Nb2W2S7Se in P3m1, neutral S vacancy (site 4 of 7), 36-atom cell, from the pure elements by PBE+D3(BJ) → ΔEf 3.76 eV
WS2 in #194, atomically thin sheet, 2 layers thick by PET-OMAD-S+D3(BJ) (machine-learned potential) → cleavage energy Ecl 0.95 J/m2